- dried a-SiO2 slab with a free OH coverage of 1.4 nm⁻² and strained Si exposed at the surface, O atom (bonded to C and Si, and to Si of the surface) of intact adsorbed SiMe3(OEt), adsorbate coverage of 0.69 per nm²: HSE06 ΔSCF on r2SCAN+rVV10 geometries (remark: not checked against measurements; one small patch, and a learned potential made the glass; the surface is metastable, as it has a lower form) core-level O 1s binding-energy shift (relative to O bonded to C and Si in gaseous SiMe3(OEt)) 2.29 eV
- underdense amorphous InGaZnO4 of density 5.53 g/cm³, In atom (bonded to 5 O at 2.07 to 2.16 Å), quenched structure 4, no defects: LAK on r2SCAN geometries (remark: such values missed their lab check, which had only other elements; a learned potential made the glass) quadrupole coupling C_Q of ¹¹⁵In 256 MHz
- the gas-phase dissociative electron attachment e⁻ + GeH2Br2 → GeH2Br + Br⁻: r2SCAN-D4//ωB97X-D3(BJ) (remark: not checked against measurements) thermochemical threshold energy at 0 K 0.08 eV
- tantalum dihydride (TaH2) [Fm-3m, cubic], at the r2SCAN equilibrium geometry: r2SCAN with spin–orbit coupling product ρλ of resistivity and mean free path (constant mean free path) 7.53 ×10⁻¹⁶ Ω m²